Calculated properties

* Sr2ScSbO6 [P2_1/c, No. 14]: HSE06, of the electrons alone, at long wavelengths birefringence magnitude 0.008, n 1.926
* zinc orthovanadate [Cmce, No. 64]: r2SCAN, of the electrons alone, at long wavelengths birefringence magnitude 0.037, n 2.141
* SrNi2(AsO4)2 [R-3, No. 148]: HSE06, on the structure from r2SCAN+U, of the electrons alone, at long wavelengths birefringence magnitude 0.051, n 1.841
* alumotantite (aluminum tantalate): r2SCAN, of the electrons alone, at long wavelengths birefringence magnitude 0.115, n 2.121
* Ca2MoO4 [Pbca, No. 61]: HSE06, of the electrons alone, at long wavelengths birefringence magnitude 0.147, n 2.132
* hafnon (hafnium silicate): HSE06, of the electrons alone, at long wavelengths birefringence magnitude 0.056, n 1.880
* scheelite holmium orthovanadate: r2SCAN, of the electrons alone, at long wavelengths birefringence magnitude 0.100, n 2.158
* Hf3SnO8 [P2, No. 3]: r2SCAN, of the electrons alone, at long wavelengths birefringence magnitude 0.068, n 2.078
* ZnMoTeO6 [P21212]: r2SCAN, of the electrons alone, at long wavelengths birefringence magnitude 0.282, n 2.123
* Pb2MgTeO6 [Fm-3m, No. 225]: HSE06, of the electrons alone, at long wavelengths birefringence magnitude 0.000, n 2.205
* ZrSnO3 [Pbam, No. 55]: HSE06, of the electrons alone, at long wavelengths birefringence magnitude 0.077, n 2.291
* CaGa4O7 [C2/c, No. 15]: r2SCAN, of the electrons alone, at long wavelengths birefringence magnitude 0.043, n 1.775
* γ-tellurium dioxide [P2_12_12_1, No. 19]: HSE06, of the electrons alone, at long wavelengths birefringence magnitude 0.118, n 2.023 [experimental value: TeO2 (P41212): refractive index 2.35; TeO2 (tellurite, Pbca): size of the birefringence 0.35 (single crystal, at 671 nm)]
* GdNbO4 [I41/a]: HSE06, on the structure from r2SCAN, of the electrons alone, at long wavelengths birefringence magnitude 0.057, n 2.063
* InAlO3 [C2/m, No. 12]: HSE06, of the electrons alone, at long wavelengths birefringence magnitude 0.067, n 1.813
* La2O2(O2) [C2/m, No. 12]: r2SCAN, of the electrons alone, at long wavelengths birefringence magnitude 0.062, n 2.023